Calculated properties

crystal  system  theory  Ga–O distance to the 3 nearest O neighbors [Å]  spring constant along the Ga–O axis for each of the 3 nearest O atoms [eV/Å²]  distance between Ga and its 4th closest O neighbour [Å]  spring constant along the line from gallium to the 4th closest oxygen atom [eV/Å²]
wurtzite beryllium oxide  gallium at the beryllium position, defect charge of -1  DFT (r2SCAN)  2.02  7.1  2.32  2.7